PBEsol gives gallium- and phosphorus-doped TiO2 anatase (1 Ga and 1 P in place of titanium in 16 formula units) (lowest in energy of the arrangements tried, cell shape and volume relaxed, space group P1, parent anatase cell axes with a ≤ b) (remark: the same calculation in PBEsol on the r2SCAN+rVV10 structure missed its lab check) an optical permittivity along a of 6.47, an optical permittivity along b of 6.09 and an optical permittivity along c of 5.72.

PBEsol on r2SCAN+rVV10 geometries gives a perovskite cell of 8 SrTiO3 units with co-substitution of 1 Ti by Y and 1 O by F (minimum-energy configuration among those sampled, fully optimized, P1 symmetry, a ≤ b ≤ c in pseudocubic notation) (remark: this method missed its lab check) an optical permittivity along a of 5.49, an optical permittivity along b of 5.44 and an optical permittivity along c of 5.19.